Relaxed structures from a DFT study of these cases:
- an N vacancy with added H near the interface of Al2O3 on GaN(0001)
- an N vacancy near the interface of Al2O3 on GaN(0001)

They can include metastable forms and reference structures, such as a clean host or a free molecule. Learned potentials proposed many of the starting structures, and made any amorphous part.

A periodic cell (Al52Ga75H5N74O79), relaxed in r2SCAN:
285
Lattice="11.4785 0 0 -0.4415 11.47 0 -0.3313 -0.3754 23.6772" pbc="T T T"
N 8.789 2.429 0.1
N 2.556 4.013 0.086
N 11.01 4.745 0.122
N 0.777 10.074 0.052
N 6.538 0.241 0.231
N 0.37 1.667 0.201
N 4.592 6.327 0.195
N 6.913 8.669 0.17
N 3.879 9.401 0.198
N 1.609 7.08 0.262
N 9.951 7.732 0.337
N 9.157 10.872 0.301
Ga 5.207 1.588 0.678
Ga 2.178 2.21 0.713
Ga 10.513 2.986 0.773
Ga 7.591 3.894 0.752
Ga 4.338 4.504 0.771
Ga 1.242 5.243 0.812
Ga 6.346 6.933 0.808
Ga 3.375 7.632 0.84
Ga 5.628 9.923 0.841
Ga 2.53 10.664 0.751
Ga 10.964 11.332 0.813
Ga 8.312 0.736 0.859
Ga 9.476 5.783 0.874
Ga 0.257 8.335 0.853
Ga 8.659 9.068 0.911
N 5.188 1.478 2.668
N 2.114 2.222 2.682
N 10.51 2.98 2.73
N 7.4 3.744 2.744
N 4.309 4.513 2.732
N 6.508 6.82 2.738
N 2.53 10.649 2.715
N 8.29 0.71 2.786
N 1.231 5.277 2.755
N 9.627 6.027 2.83
N 3.411 7.595 2.776
N 0.335 8.348 2.783
N 8.712 9.104 2.831
N 5.632 9.892 2.776
N 10.949 11.387 2.753
Ga 3.437 0.96 3.345
Ga 6.506 0.22 3.379
Ga 0.358 1.708 3.369
Ga 8.737 2.498 3.395
Ga 5.643 3.241 3.352
Ga 2.551 3.993 3.372
Ga 10.95 4.754 3.414
Ga 7.839 5.526 3.382
Ga 4.738 6.299 3.374
Ga 1.652 7.06 3.41
Ga 10.048 7.814 3.413
Ga 6.941 8.604 3.422
Ga 3.856 9.386 3.386
Ga 0.79 10.126 3.409
Ga 9.175 10.898 3.409
N 6.516 0.201 5.327
N 3.425 0.95 5.307
N 0.349 1.702 5.327
N 8.744 2.482 5.348
N 5.638 3.24 5.314
N 2.539 3.997 5.331
N 7.837 5.539 5.335
N 4.75 6.309 5.324
N 3.861 9.374 5.335
N 10.945 4.754 5.366
N 1.655 7.054 5.356
N 10.056 7.825 5.365
N 6.957 8.607 5.361
N 0.782 10.117 5.353
N 9.181 10.894 5.357
Ga 4.312 4.514 5.936
Ga 11.388 -0.074 5.998
Ga 8.287 0.694 5.974
Ga 5.184 1.464 5.958
Ga 2.105 2.212 5.978
Ga 10.512 2.97 5.995
Ga 7.404 3.753 5.959
Ga 1.224 5.271 6.002
Ga 9.608 6.036 5.972
Ga 6.521 6.814 5.965
Ga 3.423 7.584 5.96
Ga 0.338 8.335 6
Ga 8.739 9.106 5.987
Ga 5.628 9.89 5.969
Ga 2.54 10.645 5.98
N 8.291 0.677 7.926
N 5.174 1.459 7.904
N 2.096 2.207 7.939
N 7.413 3.748 7.911
N 4.313 4.522 7.879
N 9.606 6.029 7.925
N 6.537 6.826 7.907
N 3.423 7.585 7.908
N 8.761 9.101 7.936
N 5.629 9.894 7.915
N 2.53 10.637 7.928
N -0.077 -0.089 7.953
N 10.52 2.958 7.953
N 1.218 5.269 7.971
N 0.345 8.321 7.951
Ga 8.737 2.46 8.544
Ga 5.633 3.243 8.508
Ga 2.572 3.985 8.543
Ga 4.765 6.311 8.494
Ga 6.974 8.628 8.523
Ga 3.861 9.374 8.543
Ga 6.51 0.213 8.563
Ga 3.422 0.938 8.583
Ga 0.349 1.673 8.63
Ga 10.903 4.757 8.582
Ga 7.84 5.538 8.56
Ga 1.676 7.066 8.58
Ga 10.063 7.796 8.588
Ga 0.788 10.092 8.616
Ga 9.192 10.889 8.586
N 5.629 3.257 10.436
N 4.779 6.327 10.416
N 6.488 0.258 10.511
N 3.399 0.927 10.536
N 8.742 2.459 10.481
N 2.604 3.977 10.502
N 7.813 5.54 10.522
N 10.069 7.76 10.541
N 6.987 8.674 10.455
N 3.855 9.382 10.482
N 9.216 10.895 10.533
N 0.345 1.637 10.623
N 10.878 4.75 10.558
N 1.7 7.035 10.563
N 0.8 10.025 10.579
Ga 7.393 3.725 11.043
Ga 1.229 5.22 10.995
Ga 10.479 2.932 11.135
Ga 4.377 4.563 11.066
Ga 6.51 6.875 11.07
Ga 3.49 7.596 11.087
Ga 8.773 9.117 11.092
Ga 5.632 9.931 11.065
Ga 8.281 0.679 11.18
Ga 5.142 1.523 11.167
Ga 2.122 2.214 11.188
Ga 0.34 8.242 11.249
Ga 2.537 10.615 11.202
Ga 9.537 6.026 11.268
Ga -0.51 11.275 11.3
H 8.319 0.637 12.715
O 1.131 5.023 12.826
O 6.582 7.389 12.837
O 4.771 1.927 12.949
O 7.317 3.355 12.862
O 4.789 4.783 12.909
O 3.889 7.52 12.888
O 9.075 8.968 12.922
O 5.336 10.011 12.881
O 1.833 2.438 13.026
O 10.409 2.994 13.073
O 9.039 6.139 13.126
O -0.248 10.705 13.096
O 2.557 10.829 13.083
O 0.234 7.851 13.156
Al 5.609 3.3 13.727
Al 8.143 7.675 13.655
Al 0.527 3.585 13.777
Al 5.299 8.399 13.805
Al 8.737 2.885 13.862
Al 4.047 6.076 13.905
Al 0.861 6.378 13.919
Al 4.161 10.911 13.941
Al 10.574 9.192 14.066
Al 1.141 11.123 14.296
Al 2.865 2.373 14.482
O 2.446 6.201 14.749
O 8.675 1.328 14.76
O -0.265 5.223 14.802
O 6.973 8.628 14.85
Al 9.364 5.736 14.893
O 5.554 0.466 15.014
O 4.119 3.58 14.961
O 4.252 9.431 14.974
O 8.976 4.022 15.142
O 5.087 6.865 15.066
O 9.671 7.631 15.087
O 3.072 0.725 15.199
O 0.444 0.775 15.177
O 6.659 2.958 15.201
O 0.729 9.615 15.228
O 9.456 10.244 15.22
O 1.383 3.135 15.343
Al 10.169 0.498 15.365
Al 7.041 1.168 15.591
O 7.543 5.948 15.646
Al 7.97 9.643 15.938
Al 6.513 7.324 16.119
Al 7.464 4.214 16.234
Al 4.517 0.839 16.496
Al 2.442 6.506 16.493
Al 0.652 1.973 16.63
Al -0.109 5.061 16.599
O 7.261 11.09 16.562
Al 4.304 3.952 16.677
Al 4.088 9.171 16.663
O 10.354 1.433 16.843
O 9.767 5.824 16.9
O 0.761 6.519 16.871
O 2.61 8.224 16.854
Al 0.995 9.099 16.887
Al 9.646 7.62 16.994
O 7.99 8.269 17.07
O 6.16 1.442 17.211
O 3.812 2.36 17.263
O 5.896 4.511 17.275
O 3.212 5.201 17.392
O 5.351 8.074 17.35
O 10.783 8.914 17.428
O 0.022 3.559 17.494
O 3.987 10.761 17.47
O 8.521 3.805 17.715
Al 9.562 2.442 18.014
Al 7.148 0.357 18.083
O 1.524 1.393 18.127
O 1.559 9.856 18.483
Al 9.105 5.363 18.576
O 8.5 1.18 18.754
Al 3.293 2.318 18.952
O 9.699 7.202 18.956
Al 5.835 4.639 19.06
Al 5.078 7.688 19.061
Al 10.285 9.321 19.103
Al 1.544 -0.02 19.224
O 2.138 3.677 19.347
O 5.918 10.778 19.259
O -0.623 11.033 19.326
Al 0.312 3.479 19.381
O 10.698 4.961 19.415
Al 2.929 5.32 19.375
O 4.647 6.016 19.361
O 3.748 8.812 19.431
O 8.691 10.112 19.351
Al 4.098 10.654 19.374
O 10.555 2.212 19.504
O 7.501 5.251 19.498
O 1.666 6.636 19.461
O 3.403 0.612 19.613
O 4.808 3.293 19.641
Al 9.861 0.506 19.691
Al 1.939 8.443 19.657
Al -0.212 6.666 19.812
Al 7.127 9.665 19.871
O 6.505 8.072 19.954
O 0.101 8.5 20.076
O 1.593 -0.285 21.157
O 6.738 2.095 21.302
O 0.542 3.651 21.302
O 3.09 5.127 21.29
Al 7.603 5.17 21.269
O 3.982 10.62 21.331
O 9.316 0.62 21.416
O 5.86 4.809 21.515
O 10.758 6.309 21.548
O 2.032 8.641 21.476
O 3.447 2.305 21.568
Al 5.271 2.977 21.561
O 8.9 3.932 21.582
O 7.26 9.735 21.636
Al 3.184 0.471 21.694
O 7.989 6.85 21.752
O 4.823 7.642 21.755
O 10.015 9.215 21.775
Al 0.469 9.58 21.786
Al 8.331 2.131 21.915
Al 2.251 3.653 21.876
Al 10.606 4.524 21.947
Al 6.614 8.066 21.927
Al 4.489 5.902 22.034
Al 3.654 9.006 22.024
Al 9.603 7.479 22.197
Al 8.771 10.463 22.162
H 6.242 -0.18 22.888
H 0.014 1.271 22.858
H 1.295 6.732 22.92
H 6.787 5.66 23.511
N 3.127 0.549 23.663
N 5.379 2.991 23.67

A periodic cell (Al52Ga75H5N74O79), relaxed in r2SCAN:
285
Lattice="11.4785 0 0 -0.4415 11.47 0 -0.3313 -0.3754 23.6772" pbc="T T T"
N 0.764 10.083 0.046
N 8.709 2.591 0.138
N 2.526 3.984 0.059
N 11.079 4.785 0.126
N 6.546 0.161 0.226
N 0.313 1.684 0.201
N 4.641 6.268 0.155
N 6.95 8.439 0.194
N 3.904 9.377 0.192
N 1.665 7.09 0.275
N 9.109 10.906 0.317
N 10.025 7.791 0.353
Ga 5.115 1.417 0.636
Ga 2.138 2.191 0.699
Ga 4.289 4.468 0.728
Ga 2.521 10.62 0.745
Ga 10.493 3.054 0.788
Ga 1.291 5.254 0.816
Ga 6.482 6.556 0.828
Ga 3.456 7.599 0.834
Ga 5.685 9.792 0.834
Ga 10.938 11.34 0.809
Ga 8.281 0.827 0.865
Ga 7.852 4.398 0.878
Ga 0.319 8.362 0.866
Ga 8.659 9.055 0.928
Ga 9.683 5.93 0.96
N 5.22 1.485 2.624
N 2.139 2.22 2.67
N 10.55 3.011 2.743
N 4.348 4.504 2.689
N 2.569 10.652 2.708
N 10.971 11.399 2.75
N 8.311 0.751 2.789
N 7.492 3.825 2.77
N 1.286 5.285 2.761
N 6.56 6.815 2.798
N 3.465 7.586 2.771
N 0.393 8.371 2.795
N 8.745 9.121 2.844
N 5.673 9.885 2.766
N 9.729 6.092 2.927
Ga 3.469 0.969 3.334
Ga 5.715 3.264 3.297
Ga 6.533 0.222 3.358
Ga 0.382 1.72 3.367
Ga 8.779 2.535 3.402
Ga 2.596 3.989 3.365
Ga 4.79 6.289 3.376
Ga 1.702 7.07 3.414
Ga 6.974 8.598 3.43
Ga 3.894 9.383 3.378
Ga 0.826 10.151 3.414
Ga 9.191 10.923 3.405
Ga 11.013 4.774 3.451
Ga 7.921 5.587 3.468
Ga 10.112 7.875 3.465
N 6.545 0.209 5.311
N 3.46 0.961 5.295
N 0.38 1.712 5.327
N 5.685 3.249 5.277
N 2.579 4 5.324
N 4.784 6.308 5.329
N 3.893 9.379 5.329
N 8.78 2.495 5.357
N 10.991 4.763 5.398
N 7.889 5.561 5.397
N 1.691 7.065 5.362
N 10.098 7.859 5.406
N 6.992 8.619 5.374
N 0.816 10.135 5.357
N 9.209 10.911 5.356
Ga 5.22 1.479 5.941
Ga 4.354 4.512 5.929
Ga -0.062 -0.062 6
Ga 8.314 0.708 5.969
Ga 2.137 2.219 5.974
Ga 10.547 2.978 6.007
Ga 7.441 3.763 5.964
Ga 1.272 5.279 6.012
Ga 9.663 6.059 6
Ga 6.551 6.829 5.979
Ga 3.46 7.588 5.961
Ga 0.385 8.354 6.016
Ga 8.767 9.129 6.004
Ga 5.658 9.9 5.965
Ga 2.576 10.656 5.976
N 8.315 0.686 7.922
N 5.2 1.468 7.891
N 2.122 2.213 7.936
N 7.438 3.755 7.915
N 4.341 4.524 7.874
N 9.64 6.041 7.946
N 6.56 6.836 7.919
N 3.451 7.591 7.91
N 5.653 9.902 7.912
N 2.557 10.646 7.924
N -0.052 -0.081 7.956
N 10.547 2.964 7.963
N 1.251 5.275 7.98
N 0.378 8.332 7.965
N 8.785 9.114 7.95
Ga 8.76 2.467 8.546
Ga 5.66 3.248 8.507
Ga 2.601 3.987 8.546
Ga 4.789 6.313 8.495
Ga 6.997 8.638 8.527
Ga 3.886 9.381 8.541
Ga 6.535 0.221 8.555
Ga 3.449 0.946 8.579
Ga 0.376 1.68 8.635
Ga 10.933 4.762 8.589
Ga 7.868 5.545 8.561
Ga 1.705 7.072 8.588
Ga 10.091 7.81 8.598
Ga 0.815 10.104 8.621
Ga 9.216 10.901 8.59
N 5.646 3.26 10.433
N 4.795 6.327 10.417
N 6.51 0.259 10.501
N 3.416 0.931 10.532
N 8.757 2.464 10.482
N 2.621 3.978 10.508
N 7.83 5.543 10.523
N 10.087 7.768 10.55
N 7.004 8.677 10.458
N 3.871 9.387 10.481
N 9.234 10.902 10.537
N 0.365 1.642 10.628
N 10.895 4.753 10.563
N 1.716 7.038 10.57
N 0.818 10.031 10.584
Ga 7.407 3.729 11.046
Ga 1.245 5.221 10.998
Ga 10.493 2.935 11.136
Ga 4.393 4.563 11.067
Ga 6.527 6.877 11.066
Ga 3.507 7.599 11.082
Ga 8.789 9.123 11.093
Ga 5.65 9.935 11.06
Ga 8.297 0.684 11.179
Ga 5.165 1.521 11.155
Ga 2.142 2.216 11.199
Ga 2.554 10.621 11.204
Ga 9.552 6.03 11.268
Ga 0.357 8.248 11.254
Ga -0.494 11.281 11.304
H 8.329 0.644 12.714
O 1.12 5.019 12.827
O 6.585 7.383 12.835
O 4.805 1.893 12.935
O 7.313 3.355 12.864
O 4.781 4.769 12.917
O 3.894 7.519 12.883
O 9.076 8.973 12.923
O 5.351 10.01 12.875
O 1.831 2.439 13.038
O 10.401 2.987 13.075
O 9.038 6.138 13.124
O -0.246 10.708 13.101
O 2.558 10.83 13.088
O 0.23 7.852 13.159
Al 5.597 3.279 13.724
Al 8.145 7.676 13.653
Al 0.511 3.587 13.777
Al 5.302 8.395 13.797
Al 8.727 2.875 13.86
Al 4.044 6.075 13.898
Al 0.849 6.374 13.918
Al 4.171 10.906 13.924
Al 10.571 9.197 14.066
Al 1.135 11.122 14.31
Al 2.819 2.369 14.519
O 2.441 6.192 14.735
O 8.65 1.321 14.762
O -0.282 5.221 14.799
O 6.962 8.622 14.846
Al 9.347 5.728 14.889
O 5.524 0.462 15.023
O 4.098 3.549 14.963
O 4.253 9.424 14.959
O 8.958 4.016 15.139
O 5.077 6.861 15.065
O 9.646 7.626 15.085
O 3.031 0.72 15.218
O 0.421 0.772 15.187
O 6.638 2.947 15.204
O 0.706 9.606 15.229
O 9.438 10.241 15.22
Al 10.147 0.493 15.366
O 1.348 3.139 15.355
Al 7.014 1.163 15.598
O 7.527 5.942 15.655
Al 7.951 9.641 15.933
Al 6.498 7.32 16.119
Al 7.441 4.207 16.227
Al 4.486 0.826 16.502
Al 2.434 6.502 16.474
Al 0.607 1.977 16.636
Al -0.126 5.067 16.597
Al 4.078 9.156 16.645
O 7.231 11.08 16.561
Al 4.273 3.93 16.678
O 10.318 1.431 16.844
O 0.746 6.535 16.84
O 2.6 8.216 16.835
O 9.75 5.823 16.901
Al 0.966 9.055 16.879
Al 9.614 7.615 16.987
O 7.965 8.271 17.07
O 6.127 1.429 17.22
O 3.767 2.344 17.27
O 5.864 4.498 17.265
O 3.188 5.196 17.38
O 5.333 8.06 17.353
O 10.749 8.904 17.427
O -0.02 3.562 17.49
O 3.972 10.737 17.458
O 8.487 3.8 17.71
Al 9.511 2.426 18.015
Al 7.109 0.331 18.085
O 1.481 1.399 18.143
O 1.518 9.825 18.47
Al 9.071 5.36 18.567
O 8.457 1.161 18.756
Al 3.174 2.28 18.942
Al 5.801 4.633 19.042
O 9.659 7.207 18.959
Al 5.054 7.674 19.065
Al 10.236 9.313 19.1
Al 1.494 -0.053 19.204
O 2.072 3.694 19.303
O 5.883 10.752 19.269
O -0.681 11.034 19.293
Al 0.255 3.486 19.375
O 10.655 4.97 19.409
Al 2.881 5.313 19.353
O 4.611 6.001 19.362
O 1.622 6.636 19.45
O 3.716 8.791 19.43
O 8.646 10.102 19.402
Al 4.06 10.627 19.357
O 10.503 2.212 19.505
O 7.464 5.238 19.49
O 3.351 0.554 19.562
O 4.756 3.287 19.615
Al 9.812 0.505 19.714
Al 1.904 8.434 19.66
Al -0.254 6.669 19.814
Al 7.082 9.643 19.905
O 6.491 8.035 19.961
O 0.059 8.505 20.087
O 1.527 -0.321 21.124
O 6.699 2.14 21.287
O 0.485 3.648 21.281
O 3.048 5.098 21.268
Al 7.57 5.13 21.255
O 3.935 10.61 21.319
O 9.245 0.631 21.444
O 3.27 2.251 21.411
Al 5.15 2.923 21.421
O 5.831 4.793 21.531
O 10.737 6.318 21.549
O 2.002 8.627 21.48
O 8.886 3.944 21.601
Al 3.101 0.432 21.658
O 4.793 7.625 21.74
O 7.206 9.692 21.678
O 7.968 6.786 21.798
O 9.966 9.215 21.791
Al 0.426 9.558 21.782
Al 8.276 2.174 21.946
Al 2.182 3.632 21.851
Al 6.592 8.002 21.946
Al 10.589 4.543 21.964
Al 4.451 5.88 21.995
Al 3.632 8.993 22.016
Al 9.582 7.475 22.214
Al 8.717 10.46 22.178
H 6.26 -0.258 22.883
H -0.045 1.294 22.857
H 1.338 6.744 22.932
N 4.999 2.762 23.425
N 3.044 0.49 23.627
H 5.964 3.029 23.64

A periodic cell (Al52Ga75H5N74O79, charge +4), relaxed in r2SCAN:
285
Lattice="11.4785 0 0 -0.4415 11.47 0 -0.3313 -0.3754 23.6772" pbc="T T T"
N 0.786 10.116 0.017
N 8.735 2.476 0.098
N 2.544 3.997 0.072
N 10.942 4.797 0.063
N 6.541 0.205 0.208
N 0.316 1.711 0.178
N 4.717 6.275 0.167
N 1.654 7.074 0.228
N 6.967 8.578 0.16
N 3.902 9.385 0.173
N 10.048 7.874 0.295
N 9.156 10.879 0.278
Ga 5.1 1.449 0.678
Ga 2.143 2.195 0.713
Ga 2.532 10.644 0.742
Ga 10.494 3.029 0.794
Ga 7.248 3.398 0.824
Ga 4.301 4.474 0.771
Ga 1.272 5.237 0.781
Ga 3.411 7.617 0.814
Ga 0.376 8.428 0.843
Ga 5.634 9.897 0.836
Ga 10.967 11.358 0.8
Ga 8.316 0.685 0.863
Ga 8.686 9.103 0.931
Ga 9.999 6.137 0.968
Ga 6.234 7.054 0.95
N 5.183 1.465 2.648
N 2.108 2.216 2.669
N 10.5 2.993 2.719
N 7.392 3.748 2.672
N 4.304 4.503 2.709
N 1.218 5.28 2.718
N 3.43 7.579 2.742
N 2.538 10.638 2.698
N 10.95 11.392 2.733
N 8.284 0.716 2.77
N 9.624 6.039 2.783
N 6.513 6.816 2.773
N 0.348 8.351 2.763
N 8.719 9.113 2.828
N 5.646 9.877 2.757
Ga 6.501 0.209 3.392
Ga 3.422 0.948 3.36
Ga 0.36 1.704 3.379
Ga 8.753 2.484 3.414
Ga 5.599 3.225 3.382
Ga 2.535 3.984 3.375
Ga 10.969 4.738 3.444
Ga 7.839 5.525 3.376
Ga 4.712 6.277 3.413
Ga 1.663 7.061 3.41
Ga 3.858 9.378 3.391
Ga 0.798 10.139 3.421
Ga 9.187 10.913 3.428
Ga 10.067 7.865 3.454
Ga 6.96 8.632 3.467
N 6.514 0.201 5.32
N 3.424 0.954 5.303
N 0.344 1.711 5.318
N 8.738 2.489 5.334
N 5.641 3.241 5.303
N 2.536 4.002 5.315
N 7.847 5.534 5.295
N 4.75 6.305 5.327
N 1.659 7.058 5.339
N 3.863 9.374 5.324
N 0.782 10.124 5.348
N 10.944 4.764 5.356
N 10.061 7.829 5.363
N 6.962 8.611 5.371
N 9.181 10.903 5.353
Ga 11.391 -0.066 6.014
Ga 8.282 0.695 5.989
Ga 5.181 1.459 5.976
Ga 2.102 2.217 5.99
Ga 10.512 2.975 6.009
Ga 7.405 3.756 5.973
Ga 4.305 4.513 5.956
Ga 1.23 5.28 6.015
Ga 9.61 6.042 5.989
Ga 6.526 6.813 5.97
Ga 3.422 7.591 5.976
Ga 0.352 8.342 6.015
Ga 8.745 9.119 6.011
Ga 5.622 9.892 5.989
Ga 2.541 10.648 5.994
N 8.286 0.685 7.924
N 5.174 1.468 7.911
N 2.095 2.218 7.938
N 10.518 2.97 7.948
N 7.412 3.757 7.902
N 4.312 4.527 7.881
N 9.607 6.039 7.916
N 6.539 6.83 7.893
N 3.423 7.593 7.906
N 0.35 8.332 7.949
N 8.764 9.113 7.937
N 5.626 9.9 7.919
N 2.532 10.648 7.931
N -0.077 -0.076 7.954
N 1.219 5.277 7.965
Ga 8.736 2.468 8.549
Ga 5.635 3.254 8.518
Ga 4.765 6.321 8.498
Ga 6.976 8.633 8.525
Ga 6.508 0.216 8.577
Ga 3.417 0.95 8.593
Ga 0.348 1.686 8.637
Ga 2.569 3.995 8.557
Ga 10.905 4.77 8.591
Ga 7.843 5.548 8.561
Ga 1.676 7.074 8.593
Ga 10.067 7.807 8.595
Ga 3.858 9.379 8.559
Ga 0.787 10.105 8.626
Ga 9.194 10.902 8.596
N 5.635 3.272 10.447
N 4.779 6.342 10.41
N 6.991 8.678 10.446
N 6.479 0.259 10.529
N 8.74 2.467 10.475
N 2.603 3.991 10.514
N 7.818 5.552 10.504
N 10.071 7.777 10.535
N 3.849 9.389 10.494
N 9.215 10.914 10.534
N 3.392 0.954 10.554
N 0.343 1.659 10.629
N 10.88 4.769 10.556
N 1.696 7.047 10.565
N 0.799 10.051 10.583
Ga 7.41 3.746 11.032
Ga 1.225 5.236 11.013
Ga 5.142 1.538 11.131
Ga 10.473 2.956 11.129
Ga 4.379 4.587 11.07
Ga 6.514 6.878 11.062
Ga 3.485 7.598 11.101
Ga 8.773 9.131 11.083
Ga 5.635 9.917 11.068
Ga 8.281 0.69 11.188
Ga 2.098 2.241 11.191
Ga 0.34 8.266 11.241
Ga 2.537 10.629 11.208
Ga -0.073 -0.173 11.308
Ga 9.535 6.046 11.267
H 8.296 0.655 12.721
O 1.169 5.021 12.848
O 6.585 7.372 12.824
O 4.755 2.061 12.944
O 7.362 3.403 12.861
O 4.798 4.821 12.91
O 3.847 7.486 12.906
O 9.07 9.002 12.91
O 5.351 9.923 12.886
O 1.883 2.434 13.11
O 10.435 3.013 13.052
O 9.009 6.157 13.098
O 0.249 7.921 13.145
O -0.238 10.767 13.11
O 2.592 10.899 13.091
Al 8.144 7.695 13.637
Al 5.707 3.429 13.715
Al 0.553 3.566 13.776
Al 5.308 8.307 13.803
Al 8.787 2.9 13.861
Al 3.984 6.053 13.943
Al 0.861 6.426 13.888
Al 4.183 10.748 13.942
Al 10.572 9.237 14.034
Al 3.342 2.17 14.084
Al 1.132 11.22 14.322
O 8.677 1.337 14.744
O -0.34 5.474 14.758
O 2.4 6.2 14.817
O 5.518 0.443 14.931
O 4.115 3.564 14.94
Al 9.355 5.765 14.864
O 6.959 8.592 14.858
O 4.228 9.329 14.988
O 5.093 6.811 15.058
O 9.6 7.668 15.074
O 3.055 0.78 15.191
O 0.394 0.852 15.193
O 6.681 2.96 15.186
O 9.046 4.015 15.167
O 9.471 10.231 15.221
O 0.764 9.709 15.254
Al 10.129 0.481 15.381
Al 7.024 1.147 15.523
O 0.83 3.405 15.534
O 7.552 5.919 15.63
Al 7.989 9.59 15.921
Al 6.508 7.28 16.111
Al 7.508 4.199 16.231
Al -0.106 4.793 16.44
Al 4.495 0.796 16.452
O 7.268 11.058 16.508
Al 0.484 1.976 16.643
Al 2.345 6.384 16.579
Al 4.316 3.908 16.65
Al 4.024 9.063 16.667
O 10.256 1.292 16.945
O 9.774 5.785 16.924
Al 9.646 7.568 16.942
O 2.51 8.134 16.911
Al 1.002 9.181 16.895
O 6.134 1.386 17.145
O 0.772 6.105 17.149
O 7.995 8.245 17.098
O 5.903 4.497 17.225
O 3.819 2.329 17.268
O 5.322 8.008 17.359
O 10.823 8.82 17.422
O 3.945 10.703 17.426
O 3.291 5.156 17.46
O -0.254 3.453 17.685
O 8.467 3.779 17.765
Al 7.142 0.31 18.004
O 1.447 1.373 18.124
Al 9.56 2.447 18.067
O 1.581 9.867 18.503
Al 9.127 5.35 18.561
O 8.383 1.194 18.842
Al 2.992 2.18 18.769
Al 5.877 4.646 18.973
O 9.718 7.186 19.017
Al 5.082 7.654 19.068
Al 10.244 9.229 19.082
Al 1.472 -0.068 19.244
O 5.881 10.785 19.234
Al 4.048 10.639 19.308
O -0.671 10.965 19.301
O 2.095 3.626 19.371
Al 2.943 5.268 19.36
O 8.655 10.093 19.358
Al 0.232 3.423 19.456
O 7.496 5.29 19.489
O 4.687 5.984 19.467
O 3.759 8.79 19.452
O 3.339 0.599 19.589
O 10.479 2.138 19.64
O 1.713 6.603 19.561
Al 9.806 0.436 19.663
O 5.016 3.32 19.738
O 10.602 4.901 19.661
Al 1.95 8.416 19.65
Al -0.165 6.646 19.79
Al 7.08 9.665 19.855
O 6.514 8.048 19.969
O 0.119 8.494 20.07
H 6.812 1.785 20.341
O 1.546 -0.265 21.147
Al 7.62 5.189 21.22
O 6.769 2.033 21.282
O 3.148 5.044 21.309
O 3.977 10.645 21.309
O 9.278 0.601 21.433
O 0.533 3.594 21.357
Al 5.189 3.032 21.523
O 2.034 8.666 21.475
Al 3.156 0.464 21.643
O 3.454 2.281 21.577
O 8.857 3.929 21.619
O 10.832 6.373 21.588
O 7.223 9.729 21.642
O 10.004 9.238 21.741
Al 0.464 9.584 21.735
Al 10.597 4.582 21.787
O 5.974 4.809 21.76
O 8.004 6.811 21.843
O 4.835 7.646 21.775
Al 8.466 2.147 21.91
Al 2.248 3.606 21.853
Al 6.62 8.048 21.888
Al 4.531 5.899 21.96
Al 3.662 9.023 21.982
Al 9.636 7.52 22.137
Al 8.749 10.445 22.138
H -0.016 1.315 22.833
H 6.234 -0.234 22.865
H 1.312 6.742 22.885
N 3.069 0.52 23.636
N 5.269 2.864 23.614
